First-principles data

DFT-HSE06 gives a two-dimensional crystal of WMoS₂Se₂ (remark: doubtful) an electron affinity χ of 3.6 eV.
DFT (LDA) gives Ga₂Te₃ (space group R3̄m) a N(E) within ~0.2 eV of EF of 0.358 states/eV per atom.